DFT results

Formula  Space group  Case  expt.  Functional  Remark  Result
Ca₃SnSe₄(110)  P4/mmm, #123  8.8 Å thick film  -  DFT (LDA)  -  ionisation energy 4.10 eV
Sn₅Ge₈Si  Cm, #8  antimony substitutional on tin (SbSn) (site 2 of 5), substitution level 1/15  -  DFT (LDA)  -  ΔE_sub 0.58 eV
Ta₄MoCr  P4/mmm, #123  neutral antisite tantalum on the molybdenum sublattice (TaMo), pure-element reservoirs, 24-atom supercell  -  DFT (LDA)  doubtful: it includes the strain energy of another functional's geometry  E_form 0.55 eV
TaW₂Mo₃  P4/mmm, #123  neutral tungsten vacancy (VW), pure-element reservoirs, 24-atom supercell  -  DFT-HSE06  doubtful: it includes the strain energy of another functional's geometry  E_form 4.90 eV
Ba2Ga3Si  P-6m2  -  -  rMGGAC  -  density of states within about 0.4 eV of the Fermi energy 0.481 states/eV per atom
MnCo₃(100)  I4/mmm, #139  3.5 Å thick film  -  DFT-PBEsol  -  magnetization M 2.32 μ_B/atom
cubic aluminium phosphide  -  -  static permittivity = 9.8 (zincblende)  DFT-r2SCAN  -  εs 9.5
Si  C2/m  (001) surface, 12.5 Å film, hydrogen-capped  -  r2SCAN+rVV10  -  surface energy γ relative to the bulk crystal and gas-phase H₂ 0.212 J m⁻²